compound  space group  case  method  E_surf [J/m²]
platinum palladium germanide (PtPd2Ge4)  R-3m  (11-20) facet, 7.9 Å thick layer  SevenNet-l3i5 (machine-learned potential)  0.6
SrCa3Zn intermetallic  Cm  (010) facet, 6.2 Å thick layer  DFT-PBEsol  0.6